We ran r2SCAN+rVV10 on SrAs₂S₄ [Cc] and found that its mean Bader charge (Sr) is 1.58 e, its mean Bader charge (As) is 0.89 e and its mean Bader charge (S) is -0.84 e.
When Na₃TcBr₈ [C222] is calculated with r2SCAN+rVV10, the volume is 29.3 Å³/atom.
We ran DFT-r2SCAN on Hf₂PtCu₃ [P4mm] and found that its hydrostatic bulk modulus is 160 GPa.
We ran DFT-r2SCAN on La₄Au₂In₅ [P2/m] and found that its volume is 28.1 Å³/atom.
When RbPuO3Cl [P21/m] is calculated with DFT-r2SCAN, the electron mass (along b) is 4.2 m_e.
When BaIr₂Sb₂ [P2₁/m] is calculated with DFT-r2SCAN, the interband ε2 (0.5 eV) is 58, the interband ε2 (0.75 eV) is 42, the interband ε2 (1 eV) is 32, the interband ε2 (1.25 eV) is 25, the interband ε2 (1.5 eV) is 22 and the interband ε2 (2 eV) is 13.
When Ba3Fe3N5 [P-1] is calculated with DFT-r2SCAN, the formation energy is -0.56 eV/atom.
When RbNiVO4 [R-3] is calculated with r2SCAN+U, the electron effective mass is 6.10 m_e.